First-principles data

Compound & Symmetry & Functional & Remark & Highest-frequency Γ mode without LO–TO splitting [1/cm] \\
\hline
Sc$_2$VN$_3$ & P-3m1 & DFT (LDA) & without LO-TO splitting & 650 \\
HfMoN2 & P-6m2 & DFT (PBEsol) & without LO-TO splitting & 543 \\
Hg$_2$Zn$_3$S$_4$Se & R3m & DFT (PBEsol) & without LO-TO splitting & 333 \\
TiWGe2Si2 & F222 & DFT (PBEsol) & without LO-TO splitting & 390 \\
ZrTiN & Cmmm & PET-OMAD-S (machine-learned potential) & without LO-TO splitting & 587 \\
CoCu & C2/m & EAM (force field) & without LO-TO splitting & 298 \\
Zr$_2$N$_2$ClBr & R3m & PET-OMat-S+D3(BJ) (machine-learned potential) & without LO-TO splitting & 611 \\
Ga$_2$AlPAs$_2$ & Imm2 & DFT (PBEsol) & without LO-TO splitting & 417 \\